Task: estimate the r2SCAN result for ordered Pd4Se0.5S0.5 in P-4, No. 81.
Answer: density of states within about 0.2 eV of the Fermi energy 0.482 states/eV per atom

Q: What does r²SCAN-L give for VFe2Pt2 in C2/m (+2% uniaxial strain along [010]) (remark: doubtful)?
A: The theoretical VBM–CBM gap is 0.00 eV.

Task: estimate the PET-OMat-S (machine-learned potential) result for Ni4Au3 in I4/mmm.
Answer: Voigt–Reuss–Hill shear modulus 33.10 GPa, Hill Young's modulus EH 92.98 GPa, c11 200.4 GPa, c12 143.3 GPa, c13 156.8 GPa and c33 162.3 GPa

Q: What does r2SCAN give for BeTl2GeTe4 in I-42m (I-42m order with 100% unlike pairs)?
A: The average volume per atom is 30.5 Å3/atom.